| Compound | Symmetry | System | Functional | Remark | ΔH_f [eV atom⁻¹] |
|---|---|---|---|---|---|
| tetragonal TaIr2Al3 | P4/mmm, tetragonal | - | PBEsol | - | -0.7 |
| Sn3SeSTe | C2/c | - | r2SCAN | - | -0.3 |
| tetragonal AgHg2GaTe4 | I-42m, tetragonal | - | mBEEF | - | -0.3 |
| Ru4Ag2CuNi5 | Cm | Cm order with 44% unlike pairs | PET-OMat-S (machine-learned potential) | - | 0.4 |
| tetragonal RbAuF4 (rubidium tetrafluoroaurate(III)) | P4/mmm, tetragonal | - | SG4 | - | -1.5 |
| SrPd2Pb2 | P4/nmm | - | HSE06 | - | -0.6 |
| MoSn2S5Se | P3m1 | - | vdW-DF3-opt2 | - | -0.5 |
| triclinic Mg3Zr2TaZn3Sn3 | P-1, triclinic | P-1-ordered, unlike-pair fraction 44% | r2SCAN | - | -0.2 |
| monoclinic PdCrS4 | P2/m, monoclinic | - | r2SCAN | doubtful: it includes the strain energy of another functional's geometry | -0.5 |
| hexagonal ordered Zr0.5Ti0.5MoS4 | P-6m2, hexagonal | - | r2SCAN+D3(BJ) | - | -1.2 |
| orthorhombic Cd2MgSe3 | Immm, orthorhombic | - | LAK | doubtful: it includes the strain energy of another functional's geometry | -0.9 |
| rhombohedral RuCo4NiGa2 | R-3m, rhombohedral | - | PET-OMat-S (machine-learned potential) | - | 0.0 |
| tetragonal Ti10Mn8FeNi | I4/mmm, tetragonal | - | MACE-MPA-0 (machine-learned potential) | - | -0.3 |
| tetragonal LuNiP2 | P4/nmm, tetragonal | - | optB86b-vdW | doubtful: it includes the strain energy of another functional's geometry | -1.0 |
| monoclinic PbHgTe2 | C2, monoclinic | - | PBEsol | - | -0.2 |
| monoclinic ordered Sc0.25Ga0.25Al0.5N | Cm, monoclinic | - | HSE06 | - | -1.3 |
| monoclinic SrPb4Te2Se3 | Cm, monoclinic | - | HSE06 | - | -0.8 |
| monoclinic SrTiN2O8 | C2/c, monoclinic | - | SevenNet-0+D3(BJ) (machine-learned potential) | - | -1.4 |
| tetragonal MnFe3Pt | I4mm, tetragonal | - | PET-OMat-S (machine-learned potential) | - | -0.1 |
| cubic Cs2AgIrCl6 | Fm-3m, cubic | - | AM05 | doubtful: it includes the strain energy of another functional's geometry | -1.0 |
| Sn3SeTe2 | I4/mmm | - | r2SCAN | - | -0.3 |
| Ag2CdSnTe4 | I-42m | - | SCAN | doubtful: it includes the strain energy of another functional's geometry | -0.2 |
| monoclinic NiTi2Te4 | C2/m, monoclinic | - | r2SCAN+rVV10 | - | -0.7 |
| BaVCoP2 | I-4m2 | - | r2SCAN | doubtful | -0.9 |
| tetragonal Ba2In2P2O | I4/mmm, tetragonal | - | BLYP | - | -1.0 |
| triclinic C2H8ClNOSn | P-1, triclinic | - | rVV10 | - | -0.2 |
| monoclinic WNi2 | C2/m, monoclinic | - | HSE06 | - | 0.2 |
| HoFe3Zn2 | P6/mmm | - | r2SCAN | - | -0.1 |
| trigonal ordered Zr0.5Ti0.5SeTe | P3m1, trigonal | - | r2SCAN+D3(BJ) | - | -1.2 |
| hexagonal Mg3AlB8 | P6/mmm, hexagonal | - | PET-MAD-S 1.6 (machine-learned potential) | - | -0.2 |
| monoclinic RbK2Tl3I6 | C2/m, monoclinic | - | vdW-DF-C09 | doubtful: it includes the strain energy of another functional's geometry | -1.4 |
| Ba6MgCu | I4/mmm | - | PBEsol | - | 0.1 |